InGaZnO₄ (indium gallium zinc oxide) in P2/m, monoclinic, tin–vacancy defect pair (Sn_In–V_Zn), Ga and Zn ordered in rows, charge 0, spin 1/2, on the In site with 6 O at a mean 2.19 Å, about C1 symmetry, nucleus: Sn with 6 O at 2.02 to 2.15 Å, part of the defect, 4.66 Å from the atom with the most spin
functional: DD-PBE0 on HSE06 geometries
remark: this charge is never the stable one; the isotropic part lacks core polarization
a_iso(¹¹⁹Sn): 15.1 MHz
A_dip(¹¹⁹Sn) (A∥ = A_iso + 2A_dip): -0.54 MHz

isolated Rh⁰–Tl⁰ atom pair, vs. E_cm, classical scattering on the repulsive part of V(r), lowest state found
functional: scalar-relativistic LDA
remark: not checked against measurements
MTCS at 100 eV: 5.54 Å²
MTCS at 300 eV: 3.65 Å²
MTCS at 1000 eV: 2.11 Å²
MTCS at 3000 eV: 1.19 Å²

SiHCl₃(ads) → SiHCl₂(ads) + Cl(ads) on Si-terminated Mo₅Si₃(110)
functional: harmonic transition-state theory on optB88-vdW//rev-vdW-DF2
remark: the same calculation in rev-vdW-DF2 missed its lab check on barriers
log10 k_fwd (s⁻¹) at 200 °C: 7.8
log10 k_fwd (s⁻¹) at 300 °C: 8.5
log10 k_fwd (s⁻¹) at 400 °C: 9.0
log10 of the site-normalized backward rate constant in s⁻¹ at unit coverages, 300 °C: -7.2
log10 of the reaction probability per gas-surface collision at 300 °C: -3.5

gas-phase dissociation HfCp2(NH2)2⁻ → HfCp(NH2)2 + Cp⁻
functional: ωB97M-V//ωB97X-D3(BJ)
remark: not checked against measurements; more diffuse functions might bind the anion more; the ion is at best metastable
dissociation energy at 0 K: 1.56 eV